reaction Rh(acac)(cod)(g) → Rh(s) + Hacac(g) + 4 C2H2(g) + 3/2 H2(g), Hacac: acetylacetone (enol), acac: acetylacetonate, cod: 1,5-cyclooctadiene
functional: CCSD(T) with measured sublimation enthalpies
reaction enthalpy ΔH at T = 298 K: 8.45 eV

the reaction IrCp(CO)2(g) + 1/2 H2(g) → Ir(s) + CpH(g) + 2 CO(g)
functional: ωB97M-V with measured sublimation enthalpies
remark: this method missed its lab check
reaction enthalpy ΔH at T = 298 K: 0.71 eV

the reaction Al(CH3CH(CH2)CH3)3(g) + 3 Cu(P(CH3)3)Cp(g) → Cu3Al(s) + 3 CpH(g) + 3 CH3C(CH2)CH3(g) + 3 P(CH3)3(g)
functional: CCSD(T) with measured sublimation enthalpies and rev-vdW-DF2's formation energy of the solid
reaction enthalpy ΔH at T = 298 K: 1.91 eV

reaction Ni(tmeda)Cl2(g) + 5 SiH2Cl2(g) → NiSi(s) + tmeda(g) + 4 SiHCl3(g) + 3 H2(g), tmeda: tetramethylethylenediamine
functional: ωB97M(2) with measured sublimation enthalpies and rev-vdW-DF2's formation energy of the solid
remark: the same calculation in ωB97M-V missed its lab check
reaction enthalpy ΔH at T = 298 K: -1.48 eV

the reaction W(CO)6(g) + 2 (CH3)2NNH2(g) → W(s) + 3 CH3NCH2(g) + 3 CO2(g) + HCN(g)
functional: ωB97M(2) with measured sublimation enthalpies
remark: the same calculation in ωB97M-V missed its lab check
reaction enthalpy ΔH at T = 298 K: 0.32 eV

reaction 2 Ni(PF3)4(g) + 27 Al(CH3)3(g) + 57/2 H2(g) → Ni2Al3(s) + 24 Al(CH3)2F(g) + 33 CH4(g) + 8 PH3(g)
functional: CCSD(T) with measured sublimation enthalpies and rev-vdW-DF2's formation energy of the solid
reaction enthalpy ΔH at T = 298 K: -43.27 eV

reaction Ni(iPr-dad)2(g) + 4 H2(g) → Ni(s) + 2 CH3CHCH2(g) + 4 HCN(g) + 6 CH4(g), iPr-dad: 1,4-diisopropyl-1,4-diazabutadiene
functional: ωB97M(2) with measured sublimation enthalpies
remark: the same calculation in ωB97M-V missed its lab check
reaction enthalpy ΔH at T = 298 K: 1.24 eV

the reaction Pt(CH2CHCH2)2(g) + SiH3N(CH3)2(g) → PtSi(s) + 2 CH3CHCH2(g) + CH3NCH2(g) + H2(g)
functional: ωB97M(2) with measured sublimation enthalpies and rev-vdW-DF2's formation energy of the solid
remark: the same calculation in ωB97M-V missed its lab check
reaction enthalpy ΔH at T = 298 K: -1.91 eV

reaction Al(CH3CH(CH2)CH3)3(g) + NiCp(NO)(g) → NiAl(s) + 4/5 CpH(g) + CH3CH(CH3)CH3(g) + 2 CH3C(CH2)CH3(g) + CO(g) + 3/5 H2(g) + 1/2 N2(g)
functional: CCSD(T) with measured sublimation enthalpies and rev-vdW-DF2's formation energy of the solid
reaction enthalpy ΔH at T = 298 K: -2.22 eV

reaction 5 TiCl4(g) + 32 SiHCl3(g) → Ti5Si3(s) + 29 SiCl4(g) + 16 H2(g)
functional: ωB97M-V with measured sublimation enthalpies and rev-vdW-DF2's formation energy of the solid
remark: this method missed its lab check
reaction enthalpy ΔH at T = 298 K: -3.28 eV

the reaction Ti(N(CH3)2)3Cp(g) + 11 AlH(CH3)2(g) → TiAl(s) + 10 Al(CH3)3(g) + 3 HCN(g) + 7/2 H2(g)
functional: ωB97M-V with measured sublimation enthalpies and rev-vdW-DF2's formation energy of the solid
remark: this method missed its lab check
reaction enthalpy ΔH at T = 298 K: -2.05 eV

the reaction Co(tmeda)Cl2(g) + 3 AlH(CH3)2(g) → CoAl(s) + 2 AlH(CH3)Cl(g) + 4 C2H4(g) + 2 HCN(g) + 11/2 H2(g), tmeda: tetramethylethylenediamine
functional: ωB97M-V with measured sublimation enthalpies and rev-vdW-DF2's formation energy of the solid
remark: this method missed its lab check
reaction enthalpy ΔH at T = 298 K: 3.83 eV

reaction Ru(CH3)Cp(CO)2(g) + 23/4 NH3(g) → Ru(s) + 23/4 HCN(g) + 2 CO(g) + 37/4 H2(g) + 1/4 CH4(g)
functional: ωB97M(2) with measured sublimation enthalpies
remark: the same calculation in ωB97M-V missed its lab check
reaction enthalpy ΔH at T = 298 K: 10.83 eV

reaction Pt(acac)2(g) + 16 N2O(g) → Pt(s) + 10 CO2(g) + 7 H2(g) + 16 N2(g), acac: acetylacetonate
functional: ωB97M-V with measured sublimation enthalpies
remark: this method missed its lab check
reaction enthalpy ΔH at T = 298 K: -48.49 eV

the reaction 5 Mo(CO)6(g) + 3 SiH3N(CH3)2(g) → Mo5Si3(s) + 3 CH3NCH2(g) + 30 CO(g) + 6 H2(g)
functional: ωB97M(2) with measured sublimation enthalpies and rev-vdW-DF2's formation energy of the solid
remark: the same calculation in ωB97M-V missed its lab check
reaction enthalpy ΔH at T = 298 K: 15.85 eV

reaction Cu(P(CH3)3)(acac)(g) + 3/2 [Al(N(CH3)2)3]2(g) → CuAl2(s) + Al(N(CH3)2)2(acac)(g) + P(CH3)3(g) + 7/2 HN(CH3)2(g) + 7/2 CH3NCH2(g), acac: acetylacetonate
functional: ωB97M-V with measured sublimation enthalpies and rev-vdW-DF2's formation energy of the solid
remark: this method missed its lab check
reaction enthalpy ΔH at T = 298 K: 6.56 eV